Calculated properties

SnO2 (P42/mnm) with I on 3.12% of the O sites (1.7×10²¹ cm⁻³), periodic array of neutral dopants, at the undoped r2SCAN lattice, site symmetry m, no spin-orbit coupling
functional: r²SCAN
remark: not checked against measurements; the host is distorted throughout the cell; another form is close in energy, and other methods may prefer it
calculated band center of the I p-derived in-gap state above the valence band edge: 0.44 eV
calculated bottom of the I p in-gap level, above E_VBM: 0.28 eV
calculated top of the I p level in the gap, above the valence band edge: 0.54 eV
occupation of the I p level between the VBM and CBM: 100 %
I localization of the in-gap I-p level: 32 %